DFT results

Crystal & Symmetry & Functional & Result \\
\hline
Li3NbTe3S & R3m & HSE06@PBE & calculated band gap 2.41 eV \\
CoCu & P-3m1 & MEAM (force field) & bulk modulus 177 GPa \\